DFT results

AlPSnS (space group #156)
functional: rev-vdW-DF2
compression modulus: 33 GPa

PbCO3 (space group #59)
functional: LDA
computed minimum direct band gap: 3.497 eV
expt.: PbCO3 (Pnma): band gap 4.4 eV